Calculated properties

r2SCAN predicts that titanium disilicide (space group No. 70) (C54 structure, axes b < a < c, in tension along [001], other stresses relaxed) has an interatomic distance of the most elongated Ti-Si neighbor pair at 0% strain in tension of 2.545 angstrom, an interatomic distance of the most elongated Ti-Si neighbor pair at 1% strain in tension of 2.562 angstrom, an interatomic distance of the most elongated Ti-Si neighbor pair at 2.5% strain in tension of 2.589 angstrom, an interatomic distance of the most elongated Ti-Si neighbor pair at 5% strain in tension of 2.634 angstrom and an interatomic distance of the most elongated Ti-Si neighbor pair at 7.5% strain in tension of 2.679 angstrom.